DFT results

## Ga in place of Si at the interface of NiSi(100) on Si(111), 1.3×10¹⁴ per cm²
hybrid DFT (HSE06) results
remark: the contact is strongly strained; the reference site may not be converged; an idealized interface; the same calculation in r2SCAN failed its lab check
segregation energy (from the interior of Si): -1.18 eV
segregation energy (from the interior of NiSi): -0.36 eV
partition energy (inside NiSi less inside Si): -0.82 eV

## substitutional Pb on Ge or Si sites at the Ge/Si0.25Ge0.75(001) interface, impurity sheet density 1.59×10¹⁴ cm⁻²
hybrid DFT (HSE06) results
remark: the alloy is an ordered stand-in
segregation energy (from the interior of Si0.25Ge0.75): -0.02 eV
segregation energy (from the interior of Ge): -0.01 eV
partition energy (inside Ge less inside Si0.25Ge0.75): -0.01 eV
shift of the band offsets (Ge less Si0.25Ge0.75): 0.00 eV

## C substituting for Si at the Sc3Si5(11-20)/Si(001) interface, impurity sheet density 1.12×10¹⁴ cm⁻²
hybrid DFT (HSE06) results
remark: another sort of site lies lower; an idealized interface; the same calculation in r2SCAN failed its lab check
segregation energy (from the interior of Si): -0.61 eV
segregation energy (from the interior of Sc3Si5): -1.11 eV
partition energy (inside Sc3Si5 less inside Si): 0.51 eV
shift of the electron barrier (doped less clean): 0.10 eV

## Na as an interstitial at the interface of SiO2 on Si0.5Ge0.5(001), 1.62×10¹⁴ per cm²
hybrid DFT (HSE06) results
remark: a nearly equal site gives another shift; a lone dopant may differ; an idealized interface; this method failed its lab check
segregation energy (from the interior of Si0.5Ge0.5): -1.88 eV

## Se substituting for Si at the TiSi(101)/Si(001) interface, impurity sheet density 1.69×10¹⁴ cm⁻²
DFT (r2SCAN) results
remark: a nearly equal site gives another shift; an idealized interface; this method failed its lab check
segregation energy (from the interior of Si): -1.45 eV
segregation energy (from the interior of TiSi): -0.61 eV
partition energy (inside TiSi less inside Si): -0.84 eV
shift of the electron barrier (doped less clean): -0.01 eV

## Al in place of Ge at the interface of NiGe(101) on Ge(111), 0.9×10¹⁴ per cm²
DFT (r2SCAN) results
remark: an idealized interface; this method failed its lab check
segregation energy (from the interior of Ge): -0.92 eV
segregation energy (from the interior of NiGe): -0.24 eV
shift of the electron barrier (doped less clean): 0.01 eV

## Pt(110)/β-Ga2O3(100) interface with Zr on the Ga site, impurity sheet density 0.94×10¹⁴ cm⁻²
DFT (r2SCAN) results
remark: the reference site may not be converged; an idealized interface; this method failed its lab check on Si and Ge
segregation energy (from the interior of β-Ga2O3): -1.34 eV

## C in place of Si at the interface of TiSi(101) on Si(001), 0.84×10¹⁴ per cm²
DFT (r2SCAN) results
remark: another sort of site lies lower; an idealized interface; this method failed its lab check
segregation energy (from the interior of Si): -0.13 eV
segregation energy (from the interior of TiSi): -0.77 eV
shift of the electron barrier (doped less clean): 0.01 eV